DFT results

Crystal & Case & Method & Remark & Adsorption energy (negative values indicate binding) [eV] \\
\hline
HCOOH adsorbed on the (0001) face of ruthenium already covered with 1.3 cyclopentadienyl ligands per square nanometer & 1.59 nm² surface supercell & rev-vdW-DF2 & this method missed its lab check on clean surfaces & -0.83 \\